PBEsol on r2SCAN+rVV10 geometries predicts that a (001) superlattice of anatase TiO2 and SiO2 (2 and 2 cation planes in turn, stress-free, space group P21/m, the ideal anatase cell's axes a ≤ b) (remark: not checked against measurements) has a mean O Born charge Z* parallel to a of -2.43 e, an average Born effective charge of O along the b axis of -2.32 e and an average Born effective charge of O along the c axis of -2.10 e.
RPBE on rescaled r2SCAN geometries gives the substitutional Al-F pair (both on Cu sites) in cubic copper in No. 225 (108-site supercell, 2.97 Å apart, on lattice sites 2.53 Å apart, sharing no host neighbours) (remark: the same calculation in r2SCAN missed its lab check on indium's pairs in Cu and Ag) a binding energy (positive for attraction) of 0.029 eV.
rev-vdW-DF2 predicts that F* on Rh(111) has a d(F_ads–Rh_surf), shortest of 2.23 angstrom.
r2SCAN+rVV10 predicts that the reaction HfI4 → HfI3* + I* at a full inhibitor layer of acetylacetone (enol) (bound by Hacac → C5H7O2* + ½ H2; 2.7 per nm²), less one molecule per cell, on clean W(110) (lateral cell area: 1.48 nm²) (remark: not checked against measurements) has an apparent barrier (transition state vs. separated reactants) of -3.01 eV, an activation barrier relative to the adsorbed state of 0.70 eV, a ΔE$_{TS}$, inhibited minus uninhibited surface, each at its best site of 2.18 eV and an energy of the adsorbed products relative to the separated reactants of -3.14 eV.